Calculated properties

A (10-10) thin film of ZnTe (about 7 Å thick, with S for the outermost Te) was studied in GLLB-SC, where its theoretical energy gap equals 3.0 eV.
Mg2SnO4 in Pbam, orthorhombic was studied in PBEsol, where its theoretical energy gap equals 2.9 eV.
the (1 1 0) SnGe5 surface in C2/m, monoclinic (7.9 Å film, hydrogen-capped) was studied in HSEsol, where its theoretical energy gap equals 1.9 eV.
ordered HfGe0.5Si0.5O4 in I-4m2, tetragonal was studied in HSE06@PBE, where its theoretical energy gap equals 6.8 eV.